First-principles data

According to r2SCAN, diffusion of the Al vacancy along the coincidence interface of CoAl(110) with Si-terminated 3C-SiC(111) (matched at 8:11 surface cells, rotated by 12.4°, SiC strained by 3.1% and -3.3%) (remark: this method missed its lab check; an idealized interface; the host has moments that may be an artifact; not relaxed in its magnetic state; the interface was relaxed in a higher electronic state) has a segregation energy from the same defect in bulk CoAl (negative if bound) of -1.14 eV.